HSE12s+SOC gives W$_{3}$MoC$_{4}$ in Amm2 a volume of 10.2 Å³/atom. SevenNet-0 (machine-learned potential) gives HfTiTaPd in P4mm (remark: doubtful: it relaxed to a cell whose proportions differ from the given one's by over 8%) a volume of 18.0 Å³/atom. r²SCAN gives Na$_{2}$La$_{4}$Ta$_{2}$S$_{11}$O in P1 (at a pressure of 1.5 GPa) a volume of 22.2 Å³/atom. GFN1-xTB (tight binding) gives NbTi$_{3}$N$_{4}$ in Pmmm a volume of 8.5 Å³/atom. LDA predicts that Al$_{4}$AsSb$_{3}$ in I-42m has a volume of 26.8 Å³/atom. r2SCAN+SOC gives BaAsF in Cmcm (-2% biaxial strain in the (001) plane) a volume of 23.2 Å³/atom. PBE0 predicts that Ca2Zn3S4Se in I-4m2 has a volume of 24.4 Å³/atom. B3PW91 gives MgPbCdZnTe4 in P2/m a volume of 29.2 Å³/atom. HSEsol predicts that KBeP in P-6m2 has a volume of 20.3 Å³/atom. PET-OMat-S (machine-learned potential) predicts that MgScZnGa in Pmmm has a volume of 18.5 Å³/atom. r2SCAN+D3(BJ)-ATM gives CuIn4AlSe8 in P-42m a volume of 27.0 Å³/atom. r²SCAN predicts that ZnIn$_{2}$SnO$_{6}$ in R3 (+1.2% [0001] uniaxial strain) has a volume of 12.1 Å³/atom. LDA gives CuAg$_{2}$C$_{3}$N$_{3}$SeS$_{2}$ in Cm a volume of 19.9 Å³/atom. r²SCAN predicts that SrZrAs2O8 in C2/m has a volume of 15.0 Å³/atom. r²SCAN gives InBSb$_{2}$ in P-4m2 (+1% [100] uniaxial strain) a volume of 25.9 Å³/atom. r²SCAN predicts that Ca$_{2}$BiNbO$_{6}$ in R-3 has a volume of 14.1 Å³/atom.